Calculated properties

barium copper arsenide BaCu<sub>2</sub>As<sub>2</sub> [I4/mmm, #139] / r²SCAN+D3(BJ) / volume: 20.2 Å³/atom
Zr<sub>3</sub>S<sub>4</sub>Se<sub>2</sub> [C2/m, #12] / MACE-MPA-0+D3(BJ) (machine-learned potential) / volume: 22.8 Å³/atom